Simulation summary

Y3ScO6 (R-3) | r²SCAN | average volume per atom 14.1 Å^3/atom
K2Pb2BiSb (P3m1, no. 156) | HSE | calculated min. direct gap 0.69 eV